compound, space group, system, functional, remark, result, experimental value
SnSi4Ge5, I-4, +1% uniaxial strain along [001], optB86b-vdW, -, reciprocal of the direction-averaged inverse hole effective mass 0.120 m_0, -
MnSiSb2, "P3m1, No. 156", -1.5% biaxial strain in the (0001) plane, GGA-PBEsol, -, net spin moment 0.81 μ_B/atom, -
Pb2HfTiS6, Pmm2, -, SevenNet-0 (machine-learned potential), doubtful: it relaxed to a cell whose proportions differ from the given one's by over 8%, formation energy per atom -0.98 eV/atom, -
ScAl5N6, R3, -, LDA, -, theoretical minimum direct energy gap 4.110 eV, -
InSbTe3, -, "sheet, on the lattice of BiSbTe3", PBE+rVV10L, -, work function φ 5.13 eV, -
Zn2SeTe, "R3m, No. 160", -, GGA-PBE, -, theoretical minimum direct energy gap 0.481 eV, "ZnSe0.5Te0.5 (alloy, F-43m): band gap 2.3 eV"
Sn3Ge8C, Pm, -, PET-OMat-S (machine-learned potential), -, mean atomic volume 24.5 Å³/atom, -
yttrium orthoniobate, "P2_1, No. 4", -, HSE03, -, theoretical minimum direct energy gap 4.129 eV, YNbO4 (C2/c): band gap 4.1 eV